First-principles data

HSE06 (relaxed in HSE06) gives interstitial N2 in amorphous In-Zn-O (In:Zn = 5:1) (at a site beside a void where it rests at charge 0 as an N2 molecule, with N bonded to no metal, and N bonded to no metal, Fermi level at the conduction band minimum, against N2 gas) (remark: a learned potential made the glass; not checked against measurements; without dispersion; one site in one model) a charged-state formation energy (q = 0) of 0.76 eV.
rev-vdW-DF2 predicts that adsorbed PH on Pt(111) (remark: this method missed its lab check) has an energy of formation from PH3(g) and H2(g) of -2.33 eV.
r2SCAN gives a single N-for-O substitution in an amorphous oxide with cation composition In:Ga:Zn = 3:1:1 (at an O site originally bonded to Zn at 2.00 Å, Zn at 2.06 Å, In at 2.12 Å, In at 2.21 Å, Fermi level at the conduction band minimum, against ½N2 and ½O2) (remark: a learned potential made the glass; not checked against measurements, and a related check on crystals missed; a single hole may be bound too weakly; one site in one model) a charged-state formation energy (q = 0) of 4.70 eV.
HSE06 (relaxed in HSE06) gives the fluorine-on-oxygen substitutional defect in InGaZnO4 (amorphous, low density, 4.75 g/cm³) (at an O site originally bonded to Ga at 1.88 Å, In at 2.10 Å, In at 2.22 Å, Zn at 2.47 Å, Fermi level at the conduction band minimum, against ½F2 and ½O2) (remark: a learned potential made the glass; not checked against measurements; one site in one model; may include the glass's own relaxation) a charged-state formation energy (q = +1) of -0.50 eV and a charged-state formation energy (q = -1) of 0.15 eV.
HSE06 predicts that interstitial O in amorphous In-Zn oxide (In:Zn = 1:5) (at a site where it rests at charge 0 as a peroxide ion, with O bonded to Zn at 1.96 Å, Zn at 2.01 Å, Zn at 2.17 Å, and O bonded to Zn at 2.05 Å, In at 2.20 Å, Fermi level at the conduction band minimum, against ½O2) (remark: a learned potential made the glass; not checked against measurements, and a related check on crystals missed; one site in one model) has a charged-state formation energy (q = 0) of 1.14 eV and a charged-state formation energy (q = -2) of -0.02 eV.
HISS gives interstitial F in amorphous In-Ga-Zn-O with an In:Ga:Zn atomic ratio of 4:1:1 (at a site where it rests at charge -1 as a fluoride ion, with F bonded to Ga at 1.88 Å, In at 2.32 Å, Fermi level at the conduction band minimum, against ½F2) (remark: a learned potential made the glass; not checked against measurements; one site in one model) a charged-state formation energy (q = -1) of -3.15 eV.
optB88-vdW//rev-vdW-DF2 gives TiCl2/Al3Ti(110) (Al-terminated) (remark: the same calculation in rev-vdW-DF2 missed its lab check) a ΔE_f (vs. Ti(s), HCl(g), H2(g)) of -3.75 eV.
HSE06 predicts that a vacant O site near the interface of SiO2 on Si3N4 (0.4 Å into the amorphous Si3N4 from interface 2, at a site bonded to 2 Si, Fermi level at the VBM of amorphous Si3N4, against O2 molecules) (remark: one site in one model; not checked against measurements) has a ΔH_f (q = +2) of 4.55 eV, a ΔH_f (q = +1) of 5.72 eV and a ΔH_f (q = 0) of 5.79 eV.
HSE06 (relaxed in HSE06) gives interstitial F in amorphous In-Ga-Zn oxide (In:Ga:Zn = 1:1:4) (at a site where it rests at charge -1 as a fluoride ion, with F bonded to Zn at 1.92 Å, In at 2.11 Å, Fermi level at the conduction band minimum, against ½F2) (remark: a learned potential made the glass; not checked against measurements; one site in one model) a charged-state formation energy (q = -1) of -2.98 eV.
RPBE//rev-vdW-DF2 predicts that CH3C* on N/Ti-terminated TiN(100) (remark: the same calculation in rev-vdW-DF2 missed its lab check) has an energy of formation from CH4(g) and H2(g) of 3.68 eV.
RPBE//rev-vdW-DF2 predicts that Ir(C2H4)(acac) adsorbed on Ir(211) (acac: acetylacetonate) (remark: the same calculation in rev-vdW-DF2 missed its lab check) has a ΔE_f [Ir(s), CH4(g), H2O(g), H2(g) reference] of 7.57 eV.
r2SCAN+rVV10//rev-vdW-DF2 predicts that SiClF2 adspecies on the Si termination of tetragonal WSi2(112) (remark: the same calculation in rev-vdW-DF2 missed its lab check) has a formation energy relative to HF(g), SiH4(g), HCl(g) and H2(g) of -4.54 eV.
HISS predicts that an intact O2 molecule in the interstitial space of amorphous In–Ga–Zn oxide (In/Ga/Zn = 1/2/1) (at a site beside a void where it rests at charge 0 as a triplet O2 molecule, with O bonded to no metal, and O bonded to Zn at 2.46 Å, Fermi level at the conduction band minimum, against O2 gas) (remark: a learned potential made the glass; not checked against measurements, and a related check on crystals missed; without dispersion; one site in one model) has a charged-state formation energy (q = 0) of 0.58 eV, a charged-state formation energy (q = -1) of -0.41 eV and a charged-state formation energy (q = -2) of -1.47 eV.
DD-PBE0 gives chlorine interstitial defect in a-In-Ga-O, In/Ga = 1/1 (at a site where it rests at charge -1 as a chloride ion, with Cl bonded to Ga at 2.51 Å, In at 2.74 Å, In at 2.79 Å, Fermi level at the conduction band minimum, against ½Cl2) (remark: a learned potential made the glass; not checked against measurements; one site in one model) a charged-state formation energy (q = -1) of -0.71 eV.
rev-vdW-DF2 predicts that CH3CH2CH2CH2/γ-TiAl(110) (Al-terminated) (remark: this method missed its lab check) has an energy of formation from CH4(g) and H2(g) of 2.39 eV.
HSE06 predicts that hydrogen interstitial defect in a-In-Ga-O, In/Ga = 1/2 (mean over sites, Fermi level at the conduction band minimum, against ½H2) (remark: a learned potential made the glass; not checked against measurements) has a charged-state formation energy (q = +1) of -0.51 eV and a DFE in charge state -1 (hydride only in charge state -1) of 0.99 eV.
DD-PBE0 gives Cl on O's site in amorphous Ga-Zn oxide (Ga:Zn = 2:1) (at an O site originally bonded to Ga at 1.86 Å, Ga at 1.92 Å, Ga at 2.02 Å, Fermi level at the conduction band minimum, against ½Cl2 and ½O2) (remark: a learned potential made the glass; not checked against measurements; one site in one model) a charged-state formation energy (q = +1) of 2.94 eV and a charged-state formation energy (q = -1) of 1.96 eV.
r2SCAN+rVV10//rev-vdW-DF2 predicts that Mo/N-terminated β-Mo2N(001) with adsorbed MoO(HCl)NCl2 (remark: the same calculation in rev-vdW-DF2 missed its lab check; some starts fell apart, so it may be short-lived) has a formation energy relative to Mo(s), HCl(g), NH3(g), H2O(g) and H2(g) of -5.18 eV.
rev-vdW-DF2 predicts that adsorbed Al(CH3)2 on W(110) (remark: this method missed its lab check; some starts fell apart, so it may be short-lived) has a ΔE_f (vs. Al(s), CH4(g), H2(g)) of -0.28 eV.
RPBE//rev-vdW-DF2 gives Ru(CH3C(CH)CHC(CH2)CH3)(EtCp) adsorbed on Ru(10-15) (remark: the same calculation in rev-vdW-DF2 missed its lab check) a ΔE_f (vs. Ru(s), CH4(g), H2(g)) of 14.09 eV.
optB88-vdW//rev-vdW-DF2 predicts that Al(CH3CH(CH2)CH3)3Cl adsorbed on the Al/Co-terminated CoAl(110) surface (remark: the same calculation in rev-vdW-DF2 missed its lab check) has a ΔE_f [Al(s), CH4(g), HCl(g), H2(g) reference] of 4.52 eV.
rev-vdW-DF2 predicts that atomic Sc adsorbed on Al/Sc-terminated Al3Sc(111) precovered with 10.3 N per nm² (1.16 nm² cell) (remark: this method missed its lab check on clean surfaces; the surface itself rearranges; may include a further rebuilding of the surface) has a formation energy relative to the Sc bulk phase of -1.94 eV and an adsorption energy relative to that on the clean surface (positive = destabilized) of -2.37 eV.
rev-vdW-DF2 gives adsorbed CH3CH(CH)NC(CH3)NCH(CH3)CH3 on Co(0001) (remark: this method missed its lab check) a formation energy E_f with respect to gaseous CH4, NH3 and H2 of 6.21 eV.
rev-vdW-DF2 predicts that adsorbed Mo(CH2CHCH) on Mo(110) (remark: this method missed its lab check) has a ΔE_f (vs. Mo(s), CH4(g), H2(g)) of 2.82 eV.
RPBE//rev-vdW-DF2 gives CH2C(O)CHCC adsorbed on the (010) surface of ScSi with mixed Sc/Si termination (lattice parameters c < a < b) (remark: the same calculation in rev-vdW-DF2 missed its lab check) a formation energy E_f with respect to gaseous CH4, H2O and H2 of 6.85 eV.
r2SCAN+rVV10//rev-vdW-DF2 predicts that adsorbed cyclo[CCHCHCHCH] on the Si-terminated NiSi2(111) surface (remark: the same calculation in rev-vdW-DF2 missed its lab check) has an energy of formation from CH4(g) and H2(g) of 6.20 eV.
DD-PBE0 gives a single N-for-O substitution in an amorphous oxide with cation composition In:Ga:Zn = 2:2:1 (at an O site originally bonded to Ga at 1.82 Å, Ga at 1.86 Å, Zn at 1.95 Å, Fermi level at the conduction band minimum, against ½N2 and ½O2) (remark: a learned potential made the glass; not checked against measurements, and a related check on crystals missed; a single hole may be bound too weakly; one site in one model) a charged-state formation energy (q = 0) of 4.46 eV.
r2SCAN+rVV10//rev-vdW-DF2 predicts that Co(CH2CHCH2)(CO) adsorbed on Co/Si-terminated CoSi(100) precovered with 12.8 Si per nm² (1.17 nm² cell) (remark: the same calculation in rev-vdW-DF2 missed its lab check on clean surfaces; the slab's lower magnetic state isn't used) has a ΔE_f [Co(s), CH4(g), H2O(g), H2(g) reference] of 4.24 eV and an adsorption energy relative to that on the clean surface (positive = destabilized) of 0.44 eV.
r2SCAN gives V_O near the a-Al2O3/a-InGaZn4O7 interface (0.1 Å into the amorphous Al2O3 from interface 1, at a site bonded to 2 Al + 2 Zn, Fermi level at the VBM of amorphous InGaZn4O7, against O2 molecules) (remark: one site in one model; not converged with the cell's size; not checked against measurements) a ΔH_f (q = 0) of 5.19 eV.
RPBE//rev-vdW-DF2 gives CH2CHNH* on Al/Ni-terminated NiAl(110) (remark: the same calculation in rev-vdW-DF2 missed its lab check) a formation energy E_f with respect to gaseous CH4, NH3 and H2 of 3.31 eV.
optB88-vdW//rev-vdW-DF2 predicts that HCO adsorbed on Si-terminated tetragonal MoSi2(112) (remark: the same calculation in rev-vdW-DF2 missed its lab check) has a formation energy E_f with respect to gaseous CH4, H2O and H2 of 1.23 eV.
rev-vdW-DF2 gives adsorbed RhCl2 on Rh(211) (remark: this method missed its lab check) a ΔE_f (vs. Rh(s), HCl(g), H2(g)) of -2.42 eV.